DFT results

- gallium(III) nitride, pair made of a Be-on-Ga substitution and an As-on-N substitution, charge 0, spin 1/2, about Cs symmetry, nucleus: Ga with 3 N at 1.92 to 1.93 Å and 1 As at 2.30 Å, 2.3 Å from the atom with the most spin: HSE (remark: the isotropic part lacks core polarization) isotropic ⁶⁹Ga hyperfine coupling a -38.2 MHz, axial ⁶⁹Ga hyperfine coupling b (A∥ = a + 2b) 5.15 MHz
- β-gallia (C2/m), pair made of a Ti-on-Ga substitution and an Al-on-Ga substitution, charge 0, spin 1/2, on the Ga site with 6 O at a mean 2.00 Å and the Ga site with 6 O at a mean 2.00 Å, about C1 symmetry, nucleus: Ga with 4 O at 1.82 to 1.86 Å, 3.33 Å from the atom with the most spin: DD-PBE0 on HSE06 geometries (remark: rough, as it's sensitive to the k-mesh; the isotropic part lacks core polarization) isotropic ⁶⁹Ga hyperfine coupling a 39.9 MHz, axial ⁶⁹Ga hyperfine coupling b (A∥ = a + 2b) 1.31 MHz